Calculated properties

When C diffusing interstitially in tetragonal TiAlN2 [#141] (equilibrium configuration C replacing N (host N ejected), highest transition state for diffusion in 3D, C with 2 N, 1 Al and 1 Ti nearest neighbours) is calculated with r2SCAN meta-GGA, the Bader charge of C is -1.00 e and the Bader volume of C is 8.6 Å³. When a C atom (bonded to 3 H and C; one of 4 alike) of intact adsorbed Hf(NEtMe)4 on bare Mo(110) surface (surface concentration Γ = 0.65 nm⁻²) is calculated with r2SCAN on r2SCAN+rVV10 geometries, the Bader charge of C (ground state) is 0.00 e and the range of the initial-state C 1s shifts over the like atoms (highest less lowest) is 0.22 eV. When a C atom (in C4H12NSi; bonded to 3 H and C; one of 2 alike) of the adsorbed product of the step O-H* + SiH2(NEt2)2 → O-SiH2(NEt2)* + HNEt2 on hydroxylated (111) surface of bixbyite-type In2O3 with a bridging OH coverage of 3.4 nm⁻² (surface concentration Γ = 0.56 nm⁻²) is calculated with r2SCAN on r2SCAN+rVV10 geometries (remark: the product may have lower forms), the Bader charge of C (ground state) is -0.03 e, the Bader charge of C (with the core hole, counting its charge) is -1.10 e, the adsorbate's gain of Bader electrons with the core hole (which overstates the charge transfer) is 0.13 and the range of the initial-state C 1s shifts over the like atoms (highest less lowest) is 0.32 eV. We ran r2SCAN on r2SCAN+rVV10 geometries on a C atom (in C4H10GaO3; bonded to 2 H, O and C) of the adsorbed product of the step O-GaEt2* + O3 → O-GaEt(CH2CH2-OOOH)* (earlier: GaEt3 binds at O-H and loses Et as C2H6) on silanol-terminated SiO2 (α-cristobalite, (101) face) with 4.9 single ≡Si–OH sites per nm² (surface concentration Γ = 0.61 nm⁻²) (remark: the product may have lower forms) and found that its Bader charge of C (ground state) is 0.46 e, its Bader charge of C (with the core hole, counting its charge) is -0.60 e and its adsorbate's gain of Bader electrons with the core hole (which overstates the charge transfer) is 0.07. When a C atom (bonded to 2 H, C and S) of intact adsorbed BuSH on clean, distorted cubic TaN(100) surface (surface concentration Γ = 0.65 nm⁻²) is calculated with r2SCAN on r2SCAN+rVV10 geometries (remark: the thin slab distorts; the surface is metastable, as it has a lower form), the Bader charge of C (ground state) is -0.06 e, the Bader charge of C (with the core hole, counting its charge) is -1.05 e and the adsorbate's gain of Bader electrons with the core hole (which overstates the charge transfer) is 0.76. We ran r2SCAN on r2SCAN+rVV10 geometries on a C atom (in C14H18Ru; bonded to 2 C and Ru, and to Ru of the surface) of reacted Ru(EtCp)2 (rearranged) on bare Ru(0001) (coverage 0.99 per nm²) (remark: other products may be lower) and found that its Bader charge of C (ground state) is -0.23 e, its Bader charge of C (with the core hole, counting its charge) is -1.03 e and its adsorbate's gain of Bader electrons with the core hole (which overstates the charge transfer) is 0.93. When C bound to the N vacancy in trigonal Ta2N [#162] (lowest-energy N site, C coordinated to 6 Ta) is calculated with r2SCAN meta-GGA, the Bader charge of C is -1.98 e and the Bader volume of C is 10.6 Å³. When a C atom (in C5MoO5; bonded to O and Mo) of reacted Mo(CO)6 (split into C5MoO5 (on Pt) and CO (on Pt)) on bare Pt(111) surface (surface concentration Γ = 0.94 nm⁻²) is calculated with r2SCAN on r2SCAN+rVV10 geometries (remark: other products may be lower; a charge-transfer final state, so the main line may lie higher), the Bader charge of C (with the core hole, counting its charge) is 0.36 e and the adsorbate's gain of Bader electrons with the core hole (which overstates the charge transfer) is 0.97. We ran r2SCAN on r2SCAN+rVV10 geometries on a C atom (bonded to 2 H, O and C; one of 4 alike) of intact adsorbed Hf(OEt)4 on OH-terminated amorphous Al2O3 (7.2 OH nm⁻²) (surface concentration Γ = 0.45 nm⁻²) (remark: one small patch, and a learned potential made the glass; the surface is metastable, as it has a lower form; a bond of the surface opens) and found that its Bader charge of C (ground state) is 0.61 e, its Bader charge of C (with the core hole, counting its charge) is -0.51 e, its adsorbate's gain of Bader electrons with the core hole (which overstates the charge transfer) is 0.09 and its range of the initial-state C 1s shifts over the like atoms (highest less lowest) is 0.16 eV. We ran r2SCAN on r2SCAN+rVV10 geometries on a C atom (bonded to 2 H, C and Ga; C-C 1.53 Å, C-Ga 1.99 Å; one of 2 alike) of intact adsorbed GaEt3 on clean (110)-oriented GaAs surface (surface concentration Γ = 0.74 nm⁻²) (remark: at best metastable, as a reacted form is lower) and found that its Bader charge of C (ground state) is -0.35 e, its Bader charge of C (with the core hole, counting its charge) is -1.18 e and its adsorbate's gain of Bader electrons with the core hole (which overstates the charge transfer) is 0.22. When a C atom (bonded to O and 2 C, and to Ir of the surface; C-O 1.40 Å, C-C 1.44 to 1.50 Å, C-surface Ir 2.19 Å) of intact adsorbed Ir(acac)3 on bare Ir(111) surface (surface concentration Γ = 0.63 nm⁻²) is calculated with r2SCAN on r2SCAN+rVV10 geometries, the Bader charge of C (ground state) is 0.46 e, the Bader charge of C (with the core hole, counting its charge) is -0.57 e and the adsorbate's gain of Bader electrons with the core hole (which overstates the charge transfer) is 0.90. We ran r2SCAN on r2SCAN+rVV10 geometries on a C atom (bonded to 3 H and Al) of intact adsorbed AlMeCl2 on bare Cu(111) surface (surface concentration Γ = 1.14 nm⁻²) and found that its Bader charge of C (ground state) is -0.73 e, its Bader charge of C (with the core hole, counting its charge) is -1.38 e and its adsorbate's gain of Bader electrons with the core hole (which overstates the charge transfer) is 0.51. When a C atom (bonded to 2 C and N) of intact adsorbed aniline on OH-terminated amorphous Ta2O5 (4.7 OH nm⁻²) (surface concentration Γ = 0.79 nm⁻²) is calculated with r2SCAN on r2SCAN+rVV10 geometries (remark: one small patch, and a learned potential made the glass; the surface is metastable, as it has a lower form), the Bader charge of C (ground state) is 0.26 e, the Bader charge of C (with the core hole, counting its charge) is -0.85 e and the adsorbate's gain of Bader electrons with the core hole (which overstates the charge transfer) is 0.11. We ran r2SCAN on r2SCAN+rVV10 geometries on a C atom (in C8H21N2Si; bonded to 3 H and C; one of 3 alike) of reacted SiH2(NEt2)2 (split into C8H21N2Si (on W) and H (on W)) on bare W(110) (coverage 0.67 per nm²) (remark: other products may be lower) and found that its Bader charge of C (ground state) is 0.01 e and its range of the initial-state C 1s shifts over the like atoms (highest less lowest) is 0.53 eV. When C on N's site next to interstitial H in h-BN [P63/mmc] (at the measured lattice, charge 0, atom: C with 1 H at 1.11 Å and 3 B at 1.52 Å, part of the defect) is calculated with r2SCAN meta-GGA, the Bader charge of C (ground state) is -2.02 e. We ran r2SCAN on r2SCAN+rVV10 geometries on a C atom (bonded to 3 H and Si; one of 2 alike) of intact adsorbed SiMe2(NMe2)2 on clean β-Si3N4(0001) surface (surface concentration Γ = 0.67 nm⁻²) (remark: the surface is metastable, as it has a lower form; at best metastable, as a reacted form is lower) and found that its Bader charge of C (ground state) is -0.70 e, its Bader charge of C (with the core hole, counting its charge) is -1.38 e, its adsorbate's gain of Bader electrons with the core hole (which overstates the charge transfer) is 0.16 and its range of the initial-state C 1s shifts over the like atoms (highest less lowest) is 0.09 eV. When a C atom (bonded to H and 2 C, and to N of the surface) of intact adsorbed RuCp2 on clean (10-10)-oriented GaN surface (surface concentration Γ = 1.01 nm⁻²) is calculated with r2SCAN on r2SCAN+rVV10 geometries (remark: partly dissociated, with a bond stretched by over 18%), the Bader charge of C (ground state) is 0.34 e, the Bader charge of C (with the core hole, counting its charge) is -0.74 e and the adsorbate's gain of Bader electrons with the core hole (which overstates the charge transfer) is 0.65. When the C_N–C_N center in AlN (charge 0, atom: C with 4 Al at 1.93 to 2.00 Å, part of the defect) is calculated with r2SCAN meta-GGA, the Bader charge of C (ground state) is -2.33 e. We ran r2SCAN on r2SCAN+rVV10 geometries on a C atom (bonded to 3 C and Ru; one of 2 alike) of intact adsorbed Ru(EtCp)2 on clean (111)-oriented Cu2O surface (surface concentration Γ = 0.81 nm⁻²) (remark: another termination may be more stable; the surface is metastable, as it has a lower form) and found that its Bader charge of C (ground state) is -0.06 e and its range of the initial-state C 1s shifts over the like atoms (highest less lowest) is 0.14 eV. When a C atom (bonded to 2 O and C) of intact adsorbed acetic acid on clean (110)-oriented In0.5Ga0.5As surface (surface concentration Γ = 0.69 nm⁻²) is calculated with r2SCAN on r2SCAN+rVV10 geometries (remark: the alloy is an ordered stand-in), the Bader charge of C (ground state) is 1.58 e. When an excess carbon atom in a-Ru72B28 (single model cell, deepest site, distances to Ru of 1.96, 2.02, 2.03, 2.06, 2.26, 2.37 Å) is calculated with r2SCAN meta-GGA (remark: a most stable site has a host atom moved to another place, and a lower one may have been missed; a learned potential made the glass), the Bader charge of C is -0.73 e, the rough partial volume of C is 4.4 Å³ and the largest displacement of a host atom (one of B) is 4.95 Å. We ran r2SCAN on r2SCAN+rVV10 geometries on a C atom (in C5H5Mg; bonded to H, 2 C and Mg; one of 5 alike) of the adsorbed product of the step O-H* + MgCp2 → O-Mg(C5H5)* + CpH on hydroxylated monoclinic HfO2(001) surface (7.6 bridging OH/nm²) (surface concentration Γ = 0.95 nm⁻²) (remark: the product may have lower forms) and found that its Bader charge of C (ground state) is -0.17 e, its Bader charge of C (with the core hole, counting its charge) is -1.27 e, its adsorbate's gain of Bader electrons with the core hole (which overstates the charge transfer) is 0.10 and its range of the initial-state C 1s shifts over the like atoms (highest less lowest) is 0.08 eV. When a C atom (bonded to 3 H and C; one of 3 alike) of intact adsorbed dicobalt hexacarbonyl tert-butylacetylene on hydroxylated monoclinic ZrO2(-111) surface (4.5 bridging OH/nm²) (surface concentration Γ = 0.75 nm⁻²) is calculated with r2SCAN on r2SCAN+rVV10 geometries (remark: at best metastable, as a reacted form is lower), the Bader charge of C (ground state) is -0.02 e and the range of the initial-state C 1s shifts over the like atoms (highest less lowest) is 0.11 eV. We ran r2SCAN on r2SCAN+rVV10 geometries on a C atom (in C9H24N3Zr; bonded to 2 H, N and C; one of 3 alike) of the adsorbed product of the step O-H* + Zr(NEtMe)4 → O-Zr(NEtMe)3* + HNEtMe on hydroxylated (0001) surface of hexagonal La2O3 with 10.0 OH groups per nm² (surface concentration Γ = 0.83 nm⁻²) (remark: one of several forms of this termination; the surface is metastable, as it has a lower form; the product may have lower forms) and found that its Bader charge of C (ground state) is 0.46 e and its range of the initial-state C 1s shifts over the like atoms (highest less lowest) is 0.39 eV. We ran r2SCAN on r2SCAN+rVV10 geometries on a C atom (bonded to 3 H and C; one of 4 alike) of intact adsorbed Hf(NEtMe)4 on clean (100)-oriented TiN surface (surface concentration Γ = 0.56 nm⁻²) (remark: the hole is probably overscreened in this small cell; a charge-transfer final state, so the main line may lie higher) and found that its Bader charge of C (with the core hole, counting its charge) is -1.15 e and its adsorbate's gain of Bader electrons with the core hole (which overstates the charge transfer) is 0.67.